compound, symmetry, theory, result
K2HgSnTe4, I-42m, r2SCAN+rVV10, average Bader charge of K 0.80 e; average Bader charge of Hg 0.18 e; average Bader charge of Sn 0.81 e; average Bader charge of Te -0.65 e
MgIn2GeO6, R3, r2SCAN, average Bader charge of Mg 1.76 e; average Bader charge of In 1.96 e; average Bader charge of Ge 2.51 e; average Bader charge of O -1.37 e
Sc8Co2Ag, Imm2, r2SCAN, average Bader charge of Sc 1.21 e; average Bader charge of Co -3.34 e; average Bader charge of Ag -2.98 e
Zr5FeSb2, I4/mcm, r2SCAN, average Bader charge of Zr 1.01 e; average Bader charge of Fe -1.59 e; average Bader charge of Sb -1.73 e